orthorhombic Ir4Co2Ru3 (Immm)
functional: PBEsol
volume per atom: 13.0 Å³ per atom

W3Mo5 (Pmm2), Cr substituting for Mo (site 4 of 5), 10% Cr
functional: r2SCAN
density of states within about 0.4 eV of the Fermi energy: 0.509 states/eV per atom

hexagonal lead sulphide (11-20) surface (P6_3/mmc), 8.1 Å thick film
functional: LDA
ionisation energy: 4.57 eV
experiment: PbS (Fm-3m): ionisation energy 5 eV (photoemission threshold)

tetragonal CrCo4 (I4/m)
functional: PET-OMat-S (machine-learned potential)
formation enthalpy: 0.06 eV per atom

orthorhombic Nb3Mo2Ru (010) surface (Cmmm), 13.5 Å thick film
functional: PBEsol
theoretical VBM–CBM gap: 0.00 eV

WMnRu2 (Fm-3m), Nb substituting for W, 1 in 8
functional: PBEsol
substitutional energy: -0.81 eV

tetragonal MgZr4Cu (101) surface (P4/mmm), 12.1 Å thick film
functional: r²SCAN+D3(BJ)+SOC
specific surface energy: 2.10 J/m²

monoclinic ScTl2BiS4 (P2/m), P atom occupying a S lattice site (P_S) (6-fold site), sublattice concentration 1/16
functional: r2SCAN
substitutional energy: 2.19 eV

monoclinic CdHgZnSe3 (Cm)
functional: PBEsol
compression modulus: 55 GPa

tetragonal VIr, Nb atom occupying an Ir lattice site (Nb_Ir), sublattice concentration 1/16
functional: r2SCAN
lattice parameter a: 2.753 Å
c lattice constant: 3.646 Å
avg. dopant–NN distance (12 neighbors): 2.787 Å
lattice volume change on a per-atom basis: 1.294 %

tetragonal Ti5Fe4Rh (P4/mmm)
functional: r2SCAN
remark: doubtful
net magnetization: 0.16 μB per atom

Au2Cu8Ge, (100) film, about 13 Å thick (on the ordered crystal's own axes), with Hg for the outermost Au
functional: v2-sregTM
vacuum work function: 4.74 eV

tetragonal SrCuGe (P4/nmm), Au atom occupying a Cu lattice site (Au_Cu), sublattice concentration 1/8
functional: r²SCAN-L
density of states within about 0.4 eV of the Fermi energy: 0.516 states/eV per atom

monoclinic SnGe5Se3Te2S (Cm)
functional: PBEsol
remark: doubtful: the gap is so narrow that the bands may be inverted
CBM effective mass: 0.19 m_e

orthorhombic TaNbMoAl9 (Fmm2), Ge atom occupying an Al lattice site (Ge_Al) (next to 8 Al, 2 Nb and 2 Ta), sublattice concentration 1/27
functional: r2SCAN
density of states within about 0.4 eV of the Fermi energy: 0.350 states/eV per atom

tetragonal La5Se4S (100) surface (I4/mmm), 8.5 Å thick film
functional: PBEsol
vacuum work function: 2.49 eV